| formula | space group | method | volume per atom [Å³ per atom] |
|---|---|---|---|
| tetragonal MgLaLuS4 | I4mm | MACE-MPA-0 (machine-learned potential) | 22.3 |